DFT results

Ga2SeTe2 (space group Cc, no. 9); PET-MAD-S 1.6 (machine-learned potential); lowest optical phonon at the zone centre (negative if imaginary): 45.20 cm⁻¹
LaY2ScO6 (space group Cm, no. 8); GGA-PBEsol; lowest optical phonon at the zone centre (negative if imaginary): 77.76 cm⁻¹
MgCd2SSe2 (space group Immm); PET-OMat-S (machine-learned potential); lowest optical phonon at the zone centre (negative if imaginary): 45.78 cm⁻¹
Au2SnSb (space group R-3m, no. 166); GGA-PBEsol; lowest optical phonon at the zone centre (negative if imaginary): 79.98 cm⁻¹